Sn3S2Se4 (C2/m), C2/m order with 44% unlike pairs
functional: PET-OMat-S+D3(BJ) (machine-learned potential)
atomic volume: 25 Å3/atom

Ge2Si3C3Sn2 (R3m)
functional: r2SCAN+rVV10
atomic volume: 16 Å3/atom

ScBN2 (#33)
functional: DFT-PBEsol
effective mass of electrons: 0.93 m_e

W3Pt2Si4 (#12)
functional: DFT-r2SCAN
N(E) within ~0.2 eV of EF: 0.450 states/eV per atom